Calculated properties

GLLB-SC gives orthorhombic Sn2SSe [Pmn21, #31] a computed band gap of 1.18 eV. PW91 gives wurtzite cuprous chloride ((0001) in-plane biaxial strain of +1%) a lowest optical phonon at the zone centre (negative if imaginary) of 43.80 cm⁻¹. GGA-PBEsol predicts that orthorhombic LiGaO2 (lithium gallium oxide) [Imma, #74] has an energy relative to the R-3m order of 96.37 meV/atom. r²SCAN gives ZrNbO4 [P4/mmm] a formation energy of -3.10 eV per atom.